Crystal	Symmetry	System	Method	Remark	Result
MgZn4S4Te	R3m	As substituting for S (site 3 of 4), 1 in 16	GAM	-	calculated largest eigenvalue gap in the neighborhood of the Fermi level 1.185 eV; calculated energy separation between the highest filled and lowest empty states 0.000 eV
Fe2MnNi2	R-3m, #166	-	r2SCAN+rVV10	-	DOS within ~0.2 eV of E_F 0.780 states/eV per atom; spin polarisation near the Fermi level -63.24 %; maximum local spin moment 3.662 Bohr magnetons
GaNi2P	-	slab model of the (010) surface, thickness t ≈ 8 Å (ordered-cell indices), Sb substitution at the outermost P sites	DFT (PBEsol)	-	workfunction 4.60 eV
B2V3	P4/mbm, #127	In_V center (6-fold site), site fraction 1/18	r2SCAN+SOC	-	DOS within ~0.4 eV of E_F 0.415 states/eV per atom
IrCoGe2	P4/mmm	(110) surface, 4.1 Å film	vdW-DF2	-	calculated electronic band gap 0.00 eV
AgLa2Ni4Si3	P-4m2, #115	Ni_La (q = 0) center, 30-atom supercell	r2SCAN meta-GGA	-	DOS within ~0.4 eV of E_F 0.581 states/eV per atom
tetradymite-type Bi2Te2Se	R-3m	Na substituting for Bi, 1 in 14	rVV10	-	energy of substitution 0.16 eV
Cd5S2SeTe2	Cm, #8	-	HSE06 hybrid DFT	-	calculated largest eigenvalue gap in the neighborhood of the Fermi level 1.285 eV; calculated energy separation between the highest filled and lowest empty states 1.285 eV
Cu2GeLa2Sn	P-6m2, #187	-	DFT-LDA	doubtful: it includes the strain energy of another functional's geometry	formation energy from the elements -0.58 eV/atom
As2BaIrNi	I-4m2, #119	-	r2SCAN+rVV10	-	volume 20.5 Å^3/atom
Al6As4PSb	Cm, #8	-	PET-OMAD-S (machine-learned potential)	-	polycrystalline P-wave velocity 5.589 km s⁻¹; transverse acoustic velocity v_T in polycrystalline form 3.129 km s⁻¹; θ_D from elastic constants 362.6 K
Fr3LuS6Y2	C2/m, #12	-	HISS	-	volume 29.2 Å^3/atom
CuMg3Y2	P6_3/mmc, #194	(10-10) surface, 10.2 Å thick film	r2SCAN meta-GGA	-	specific surface energy 0.96 J/m²
Co4Ni5	I4/mmm, #139	(100) surface, 7.4 Å thick film	r2SCAN+SOC	-	DOS within ~0.2 eV of E_F 0.993 states/eV per atom; maximum local spin moment 2.054 Bohr magnetons; maximum on-site orbital magnetic moment (absolute value) 0.080 Bohr magnetons
IrMgO6Sr	P312, #149	(11-20) surface, 10.4 Å thick film	MACE-MPA-0 (machine-learned potential)	-	specific surface energy 0.46 J/m²
HgZn4S4Se	Imm2	-	r2SCAN meta-GGA	-	length of lattice vector a 3.908 Å; unit cell dimension b 3.910 Å; unit-cell edge length c 27.97 Å; D_calc 5.202 g cm⁻³; mean NN distance 2.374 Å; smallest interatomic separation 2.339 Å
Ga2In5P7	P1, #1	-	HSE06 hybrid DFT	-	calculated largest eigenvalue gap in the neighborhood of the Fermi level 1.649 eV; calculated energy separation between the highest filled and lowest empty states 1.649 eV
HfTi2Si2	P4/mbm	(101) surface, 10.5 Å film	DFT (PBEsol)	-	DOS within ~0.2 eV of E_F 0.870 states/eV per atom
SiZr2	I4/mcm, #140	Mg_Zr center, site fraction 1/16	vdW-DF3-opt2	doubtful: it includes the strain energy of another functional's geometry	energy of substitution 1.71 eV
Hg8Zn4Se6Te3S3	Cm	-	optPBE-vdW	doubtful: it includes the strain energy of another functional's geometry	energy relative to the composition-weighted average of Hg4Zn2Se3Te3 and Hg4Zn2Se3S3 in their P3m1 forms 1.431 meV per atom
CsRb2TaS2Se2	Fmm2	-	MACE-MPA-0 (machine-learned potential)	-	shear modulus (VRH average) 5.99 GPa; VRH-averaged elastic modulus E 15.79 GPa; Γ-point frequency of the computational cell's topmost phonon branch 410.7 1/cm; energy relative to the composition-weighted average of Rb3TaS2Se2 and Cs3TaS2Se2 in their Fmm2 forms -3.840 meV per atom; Hill-averaged Poisson ratio 0.319; polycrystalline P-wave velocity 2.378 km s⁻¹
KCu3Se2	C2/m	Ni substituting for Cu (9-fold site), 1 in 18	r2SCAN+rVV10	-	net spin magnetization integrated over the cell 1 Bohr magnetons; maximum local spin moment 0.729 Bohr magnetons
Fe2Ni4Pt	Cm, #8	(010) surface, 3.9 Å thick film	r2SCAN meta-GGA	-	mean NN distance 2.388 Å; geometric slab thickness excluding atomic radii 2.746 Å; smallest interatomic separation 2.308 Å
FeOPdTe	P4/nmm, #129	(101) surface, 7.0 Å thick film	r2SCAN meta-GGA	doubtful: this method may have relaxed the cell to another structure than the given one	net magnetization 1.07 Bohr magnetons per atom